Calculated properties

ordered BeHg4Se3Te1.5S0.5 in C2, no. 5 | hybrid DFT (HSE06) (remark: doubtful: it includes the strain energy of another functional's geometry) | formation energy referenced to the Imm2 phases of BeHg4Se3Te2 and BeHg4Se3S2 7.004 meV atom⁻¹